First-principles data

an optimally tuned hybrid (PBE-based) gives Ag1 Cd1 In1 Se3 [C222₁] a tuned percentage of short-range HF exchange of 31.1 % and a Wannier spread Ω of the orbital used for tuning of 2.43 Å².
an optimally tuned hybrid (PBE-based) gives chalcopyrite CuGaTe₂ a tuned percentage of short-range HF exchange of 27.8 % and a Wannier spread Ω of the orbital used for tuning of 7.45 Å².
an optimally tuned hybrid (PBE-based) gives Ga1 P1 S2 Se2 [P2₁/c] a tuned percentage of short-range HF exchange of 33.6 % and a Wannier spread Ω of the orbital used for tuning of 2.28 Å².
an optimally tuned hybrid (PBE-based) gives Al2 B2 O7 Pb1 [R32] a tuned percentage of short-range HF exchange of 39.5 % and a Wannier spread Ω of the orbital used for tuning of 0.87 Å².
an optimally tuned hybrid (PBE-based) predicts that Cs1 Pt2 S3 [R-3m] has a tuned percentage of short-range HF exchange of 22.4 % and a Wannier spread Ω of the orbital used for tuning of 1.78 Å².
an optimally tuned hybrid (PBE-based) predicts that Ge3 Se2 Te1 [P3m1] has a tuned percentage of short-range HF exchange of 21.2 % and a Wannier spread Ω of the orbital used for tuning of 3.42 Å².
an optimally tuned hybrid (PBE-based) gives O7 Ta1 Y3 [C222₁] a tuned percentage of short-range HF exchange of 27.2 % and a Wannier spread Ω of the orbital used for tuning of 1.22 Å².
an optimally tuned hybrid (PBE-based) gives Pt1 S1 Sn1 [P2₁3] a tuned percentage of short-range HF exchange of 16.5 % and a Wannier spread Ω of the orbital used for tuning of 5.45 Å².
an optimally tuned hybrid (PBE-based) predicts that Ag2MgSiTe4 [I-42m] has a tuned percentage of short-range HF exchange of 33.7 % and a Wannier spread Ω of the orbital used for tuning of 3.18 Å².
an optimally tuned hybrid (PBE-based) gives β-TeO₃ a tuned percentage of short-range HF exchange of 24.5 % and a Wannier spread Ω of the orbital used for tuning of 0.82 Å².
an optimally tuned hybrid (PBE-based) gives γ-Cu₃SbS₃ a tuned percentage of short-range HF exchange of 25.5 % and a Wannier spread Ω of the orbital used for tuning of 0.80 Å².
an optimally tuned hybrid (PBE-based) gives orthorhombic ZnGeN2 [Pna21] a tuned percentage of short-range HF exchange of 22.3 % and a Wannier spread Ω of the orbital used for tuning of 1.45 Å².
an optimally tuned hybrid (PBE-based) predicts that ordered CuAlTe₀.₅Se₁.₅ [C2] has a tuned percentage of short-range HF exchange of 26.7 % and a Wannier spread Ω of the orbital used for tuning of 4.41 Å².
an optimally tuned hybrid (PBE-based) predicts that chalcopyrite CuBSe₂ [I-42d] has a tuned percentage of short-range HF exchange of 26.1 % and a Wannier spread Ω of the orbital used for tuning of 3.94 Å².
an optimally tuned hybrid (PBE-based) gives delafossite AgAlO₂ [R-3m] a tuned percentage of short-range HF exchange of 31.0 % and a Wannier spread Ω of the orbital used for tuning of 0.88 Å².
an optimally tuned hybrid (PBE-based) gives Rb3CuO2 [P21/c] a tuned percentage of short-range HF exchange of 26.1 % and a Wannier spread Ω of the orbital used for tuning of 2.88 Å².
an optimally tuned hybrid (PBE-based) predicts that Ag2 Ge1 Hg1 S3 Se1 [Pc] has a tuned percentage of short-range HF exchange of 24.9 % and a Wannier spread Ω of the orbital used for tuning of 2.26 Å².
an optimally tuned hybrid (PBE-based) gives Ba1 Cu2 S2 [I4/mmm] a tuned percentage of short-range HF exchange of 25.9 % and a Wannier spread Ω of the orbital used for tuning of 0.68 Å².
an optimally tuned hybrid (PBE-based) gives Ga1 La2 N3 [C2/c] a tuned percentage of short-range HF exchange of 14.8 % and a Wannier spread Ω of the orbital used for tuning of 2.71 Å².
an optimally tuned hybrid (PBE-based) gives LiInO2 [I41/amd] a tuned percentage of short-range HF exchange of 25.3 % and a Wannier spread Ω of the orbital used for tuning of 1.03 Å².
an optimally tuned hybrid (PBE-based) predicts that BaTi(PO4)2 [C2/c] has a tuned percentage of short-range HF exchange of 35.5 % and a Wannier spread Ω of the orbital used for tuning of 1.04 Å².
an optimally tuned hybrid (PBE-based) predicts that Be1 O2 Zn1 [I-42d] has a tuned percentage of short-range HF exchange of 30.4 % and a Wannier spread Ω of the orbital used for tuning of 0.93 Å².
an optimally tuned hybrid (PBE-based) gives chalcopyrite-type CuPN₂ a tuned percentage of short-range HF exchange of 28.0 % and a Wannier spread Ω of the orbital used for tuning of 1.95 Å².
an optimally tuned hybrid (PBE-based) gives Be1 Cd1 Se2 [I-42d] a tuned percentage of short-range HF exchange of 34.8 % and a Wannier spread Ω of the orbital used for tuning of 2.77 Å².